DFT results

Crystal, Symmetry, Method, Lattice constant a [Å], Density [g/cm³], Mean distance to the nearest neighbour [Å], Mean distance from Si to its 4 nearest neighbours [Å], measured
elemental silicon, "Ia-3, No. 206", r²SCAN, 6.643, 2.545, 2.317, 2.374, "a = 6.636 Å (Si(III), cI16, metastable phase made under pressure), density = 2.559 g/cm³ (Si-III (gamma), cubic, metastable, after pressure release)"